r2SCAN+U run on CsAlTiO4 (R-3m) finished: volume = 19.9 Å³ per atom
HSE06 run on Cs2AuP (Cmcm) finished: calculated band gap = 1.35 eV
r2SCAN+U run on orthorhombic La2Ni2O5 (Imm2) finished: net moment = 0.00 μB per atom
r²SCAN run on cubic BaPtP (P213) finished: energy of formation = -1.26 eV per atom